{"formula": "dehydrated surface of amorphous SiO2 bearing strained, exposed Si centers and 1.4 free OH groups per square nanometer", "case": "HfCl4 adsorbed, 1.45 nm² cell", "xc": "rev-vdW-DF2//r2SCAN+rVV10", "remark": "not checked against measurements; one patch of a glass that a learned potential made; the slab has a lower form", "molecular adsorption energy (negative if bound) [eV]": -1.00}
{"formula": "bare Cu(111)", "case": "HfCl4 adsorbed on a full inhibitor layer of HCOOH (bound by HCOOH → CHO2* + ½ H2; 6.7 per nm²), less one molecule per cell,, 1.48 nm² cell", "xc": "r2SCAN+rVV10", "remark": "not checked against measurements", "molecular adsorption energy (negative if bound) [eV]": -2.21}
{"formula": "bare TiN(100) surface", "case": "pyridine adsorbed, 1.16 nm² cell", "xc": "rev-vdW-DF2//r2SCAN+rVV10", "remark": "not checked against measurements", "molecular adsorption energy (negative if bound) [eV]": -0.94}
{"formula": "amorphous HfO2 with 6.7 OH/nm²", "case": "methoxo(methyl)bis(methylcyclopentadienyl)hafnium adsorbed on a full inhibitor layer of bis(dimethylamino)dimethylsilane (bound by SiMe2(NMe2)2 + H* → SiC4H12N* + C2H7N; 1.7 per nm²), less one molecule per cell,, 1.19 nm² cell", "xc": "rev-vdW-DF2//r2SCAN+rVV10", "remark": "not checked against measurements; one patch of a glass that a learned potential made", "molecular adsorption energy (negative if bound) [eV]": -1.23}
{"formula": "amorphous Al2O3 with 7.2 OH/nm²", "case": "Mo(CO)6 adsorbed on a full inhibitor layer of methanethiol (bound by MeSH + OH* → CH3S* + H2O; 4.5 per nm²), less one molecule per cell,, 1.11 nm² cell", "xc": "rev-vdW-DF2//r2SCAN+rVV10", "remark": "not checked against measurements; includes a rearrangement of the surface; one patch of a glass that a learned potential made; the slab has a lower form", "molecular adsorption energy (negative if bound) [eV]": -0.55}
{"formula": "NH2/NH-terminated amorphous Si3N4 (4.3 NH2/nm², 4.3 NH/nm²)", "case": "(cyclopentadienyl)tris(dimethylamido)hafnium adsorbed on a full inhibitor layer of benzotriazole (bound by benzotriazole + NH2* → C6H4N3* + NH3; 3.4 per nm²), less one molecule per cell,, 1.16 nm² cell", "xc": "r2SCAN+rVV10", "remark": "not checked against measurements; one patch of a glass that a learned potential made; the slab has a lower form", "molecular adsorption energy (negative if bound) [eV]": -0.99}
{"formula": "bare Ru(0001) surface", "case": "(cyclopentadienyl)tris(dimethylamido)hafnium adsorbed on a full inhibitor layer of thiophene (bound by thiophene → C4H4S*; 2.5 per nm²), less one molecule per cell,, 1.57 nm² cell", "xc": "r2SCAN+rVV10", "remark": "not checked against measurements", "molecular adsorption energy (negative if bound) [eV]": -1.26}
{"formula": "bare Mo(110) surface", "case": "H2 adsorbed on a full inhibitor layer of (dimethylamino)trimethylsilane (bound by SiMe3(NMe2) → SiC5H14N* + ½ H2; 2.0 per nm²), 1.54 nm² cell", "xc": "rev-vdW-DF2//r2SCAN+rVV10", "remark": "r2SCAN+rVV10 missed its lab check on layers' densities and losses", "molecular adsorption energy (negative if bound) [eV]": -0.12}
{"formula": "bare W(110)", "case": "tetrakis(dimethylamido)hafnium adsorbed on a full inhibitor layer of trimethoxy(propyl)silane (bound by Si(nPr)(OMe)3 → SiC5H13O2* + CH2O* + ½ H2; 2.0 per nm²), less one molecule per cell,, 1.48 nm² cell", "xc": "optB88-vdW//r2SCAN+rVV10", "remark": "not checked against measurements; the reference layer relaxed to a lower form", "molecular adsorption energy (negative if bound) [eV]": -1.90}
{"formula": "amorphous TiO2 with 4.1 OH per nm²", "case": "MoO2Cl2 adsorbed on a full inhibitor layer of bis(dimethylamino)dimethylsilane (bound by SiMe2(NMe2)2 + H* → SiC4H12N* + C2H7N; 2.0 per nm²), 1.46 nm² cell", "xc": "HSE06-D3(BJ)//r2SCAN+rVV10", "remark": "not checked against measurements; one patch of a glass that a learned potential made", "molecular adsorption energy (negative if bound) [eV]": -1.27}